amorphous HfO2 on amorphous SiO2, Si atom (bonded to 4 O at 1.59 to 1.67 Å; 2.2 Å from the defect's centre; 1.0 Å into the amorphous SiO2 from the interface) at interstitial H (charge +1; 0.1 Å into the amorphous SiO2 from the interface) in a stack by r²SCAN ΔSCF on HSE06 geometries (remark: atoms' shifts narrowly missed their lab check; one small model of the interface; the frozen core made Si's shifts 12% too large in test molecules) => defect-induced shift in the Si 2p binding energy of the same atom 1.02 eV
Si₃N₄ on polar-face Al₀.₂₅Ga₀.₇₅N, Si atom (bonded to 4 N at 1.68 to 1.89 Å; 3.3 Å from the defect's centre; 5.0 Å into the amorphous Si3N4 from the interface at the N face (000-1) of Al0.25Ga0.75N) at an N vacancy (charge +3; 3.7 Å into the amorphous Si3N4 from the interface at the N face (000-1) of Al0.25Ga0.75N) in a stack by HSE06 ΔSCF (remark: atoms' shifts narrowly missed their lab check; one small model of the interface; includes a wider rearrangement of the stack; atoms move off their sites; a bond of the stack has broken; the frozen core made Si's shifts 12% too large in test molecules) => defect-induced shift in the Si 2p binding energy of the same atom 1.37 eV
HfO₂/SiO₂ on Si₀.₇₅Ge₀.₂₅(001) pseudomorphically strained to Si, Si atom (bonded to 1 F at 1.68 Å, 1 O at 1.69 Å, 2 Si at 2.47 to 2.61 Å and 1 Ge at 2.47 Å; bonded to the added F; 0.1 Å into the amorphous SiO2 from the Si0.75Ge0.25/SiO2 interface at the channel's upper face) at an O vacancy with added F (charge -1; 0.6 Å into the amorphous SiO2 from the Si0.75Ge0.25/SiO2 interface at the channel's upper face) in a stack by r²SCAN ΔSCF on HSE06 geometries (remark: atoms' shifts narrowly missed their lab check; one small model of the interface; the alloy is an ordered stand-in; the frozen core made Si's shifts 12% too large in test molecules) => defect-induced shift in the Si 2p binding energy of the same atom -0.64 eV
SiO₂/Si(001) stack, Si atom (bonded to 4 Si at 2.34 to 2.36 Å; 3.0 Å from the defect's centre; 6.5 Å into the Si from the interface) at interstitial H (charge +1; 7.0 Å into the Si from the interface) in a stack by HSE06 ΔSCF (remark: atoms' shifts narrowly missed their lab check; one small model of the interface; the frozen core made Si's shifts 12% too large in test molecules) => BE(Si 2p) − mean BE(Si 2p inside defect-free Si) 0.44 eV
4H-SiC in P63mc, Ti on Si's site next to a vacancy of C, 4H polytype, charge +2, on the C site with 4 Si at 1.88 to 1.90 Å and the Si site with 4 C at 1.88 to 1.89 Å, atom: Si with 3 C at 1.84 to 1.86 Å, 2.0 Å from the defect by HSE06 ΔSCF on r²SCAN geometries (remark: such values missed their lab check; the frozen core may make Si's shifts 10 to 20% too large) => ΔEB(Si 2p) relative to the same site in the perfect lattice 1.04 eV, Si 2p BE shift referenced to the mean over Si sites in the pristine host 1.05 eV
polar-face SiO₂/4H-SiC interface model 3, Si atom (bonded to 2 O at 1.64 to 1.67 Å, 1 C at 1.94 Å and 1 Si at 2.50 Å; 1.4 Å from the defect's centre; 1.3 Å into the amorphous SiO2 from the interface at the C face (000-1) of 4H-SiC) at an O vacancy (charge 0; 1.7 Å into the amorphous SiO2 from the interface at the C face (000-1) of 4H-SiC) in a stack by HSE06 ΔSCF (remark: atoms' shifts narrowly missed their lab check; one small model of the interface; the frozen core made Si's shifts 12% too large in test molecules) => defect-induced shift in the Si 2p binding energy of the same atom -0.69 eV
SiO2 on Si0.5Ge0.5(001) strained to Si, Si atom (bonded to 3 O at 1.62 to 1.65 Å and 1 Si at 2.51 Å; 1.3 Å from the defect's centre; 5.3 Å into the amorphous SiO2 from the interface) at an O vacancy (charge 0; 4.5 Å into the amorphous SiO2 from the interface) in a stack by r²SCAN ΔSCF on HSE06 geometries (remark: atoms' shifts narrowly missed their lab check; one small model of the interface; the alloy is an ordered stand-in; the frozen core made Si's shifts 12% too large in test molecules) => defect-induced shift in the Si 2p binding energy of the same atom -0.67 eV
HfO₂/SiO₂ bilayer on (001) silicon, Si atom (bonded to 1 O at 1.69 Å and 3 Si at 2.34 to 2.54 Å; 1.3 Å from the defect's centre; 0.5 Å into the Si from the Si/SiO2 interface at the channel's lower face) at an O vacancy (charge 0; 0.2 Å into the Si from the Si/SiO2 interface at the channel's lower face) in a stack by HSE06 ΔSCF (remark: atoms' shifts narrowly missed their lab check; one small model of the interface; the frozen core made Si's shifts 12% too large in test molecules) => defect-induced shift in the Si 2p binding energy of the same atom -0.64 eV
o-Hf₀.₅Zr₀.₅O₂(100)/a-SiO₂ heterostructure, Si atom (bonded to 3 O at 1.61 to 1.62 Å and 1 Si at 2.33 Å; 1.2 Å from the defect's centre; 5.7 Å into the amorphous SiO2 from the interface) at an O vacancy (charge 0; 5.8 Å into the amorphous SiO2 from the interface) in a stack by HSE06 ΔSCF (remark: atoms' shifts narrowly missed their lab check; one small model of the interface; the alloy is an ordered stand-in; the frozen core made Si's shifts 12% too large in test molecules) => ΔBE(Si 2p) vs. the interior mean of defect-free amorphous SiO₂ -0.83 eV
Si₄O₅N₂/Si(001) stack, Si atom (bonded to 1 H at 1.58 Å, 1 O at 1.66 Å, 1 F at 1.70 Å and 2 Si at 2.34 to 2.39 Å; bonded to the added F; 0.9 Å into the Si from the interface) at a regular Si-Si bond with added F (charge -1; 1.0 Å into the Si from the interface) in a stack by HSE06 ΔSCF (remark: atoms' shifts narrowly missed their lab check; one small model of the interface; atoms move off their sites; a bond of the stack has broken; the frozen core made Si's shifts 12% too large in test molecules) => BE(Si 2p) − mean BE(Si 2p inside defect-free Si) 0.56 eV
β-Si3N4 in P63/m, Si on N's site next to Si on N's site, charge -2, on the N site with 3 Si at 1.73 to 1.74 Å, atom: Si with 3 Si at 2.15 to 2.20 Å, part of the defect by r²SCAN ΔSCF (remark: such values missed their lab check; the frozen core may make Si's shifts 10 to 20% too large) => Si 2p core-electron binding energy shift (ΔCEBE) relative to the pristine lattice -5.72 eV, initial-state component of the silicon 2p XPS chemical shift, referenced to the defect-free host -4.79 eV, final-state contribution to the Si 2p core-level shift relative to the perfect crystal -0.93 eV
Al₂O₃/Si(001) stack, Si atom (bonded to 2 O at 1.70 to 1.72 Å and 2 Si at 2.34 to 2.36 Å; 4.4 Å from the defect's centre; 0.6 Å into the Si from the interface) at interstitial H (charge +1; 1.5 Å into the amorphous Al2O3 from the interface) in a stack by HSE06 ΔSCF (remark: atoms' shifts narrowly missed their lab check; one small model of the interface; the frozen core made Si's shifts 12% too large in test molecules) => defect-induced shift in the Si 2p binding energy of the same atom 0.31 eV